DFT results

Formula; Space group; System; Method; Remark; Result; observed
cadmium(II) oxide (CdO); Pm-3n; -; BLYP; -; calculated bandgap 0.26 eV; CdO (Fm-3m): optical gap = 2.5 eV
V₆CoPd; Pm-3; neutral point defect Pd_{Co}, 32-atom cell, from the pure elements; PBEsol; -; formation energy 0.07 eV; -
SnSi₂Ge₃; Pmm2; neutral point defect V_{Si} (next to 2 Si and 2 Sn), 24-atom cell, from the pure elements; r²SCAN; -; formation energy 2.40 eV; -
CoBiS₂; C2/m; -; PET-OMat-S (machine-learned potential); -; bulk modulus B0 84 GPa; -
PdAu4In; -; (100) film, about 9 Å thick (on the ordered crystal's own axes), with Ni for the outermost Au; MGGAC; -; net magnetization 0.31 Bohr magnetons per atom; -
La₅Zn₄Al; P4/mmm; -; r²SCAN+SOC; -; ΔEf -0.34 eV atom⁻¹; -
InAl₂N₃; R3; neutral point defect V_{Al} (site 2 of 2), 24-atom cell; PBEsol+SOC; -; "total magnetization of the cell 2.995 Bohr magnetons; largest single-site spin moment (m_max) 0.510 Bohr magnetons; magnitude of the largest atomic orbital magnetic moment 0.002 Bohr magnetons"; -
germanium monotelluride (GeTe); P4/m; (100) face, 11.1 Å film; AM05; -; calculated bandgap 0.47 eV; bulk GeTe (R3m): optical gap = 0.8 eV (crystalline, approximate absorption edge, probably Burstein-shifted above the true gap)
Ag₇Al; Pmmm; point defect Pb_{Ag} (site 3 of 4), 1 in 28; PET-OMAD-S (machine-learned potential); -; substitution energy 0.62 eV; -
PtSSe; -; I substituting for Se (site 3 of 4) in a sheet, 1 in 12; HSE06; doubtful: it includes the strain energy of another functional's geometry; substitution energy 1.46 eV; -
VMn₃Te₈; R-3m; nanosheet, 1 layer; HSE06; -; "average DOS within approximately ±0.2 eV of the Fermi level 0.249 states/eV per atom; spin polarization ratio near the Fermi energy 58.76 %; largest single-site spin moment (m_max) 3.914 Bohr magnetons"; -
Ti6In2N; P-3m1; (10-10) surface, 20.4 Å film; r²SCAN; -; average DOS within approximately ±0.2 eV of the Fermi level 1.197 states/eV per atom; -